A Sn_{Hf}-N_{i} pair in baddeleyite-type hafnium(IV) oxide (charge 0, spin 1/2, about C1 symmetry, nucleus: Hf with 7 O at 2.10 to 2.26 Å and 1 N at 2.25 Å, 2.25 Å from the atom with the most spin) was studied in DD-PBE0 on HSE06 geometries (remark: the isotropic part lacks core polarization), where its ¹⁷⁷Hf Fermi contact hyperfine interaction equals -11.5 MHz and its ¹⁷⁷Hf anisotropic hyperfine parameter b (A∥ = a + 2b) equals 1.83 MHz.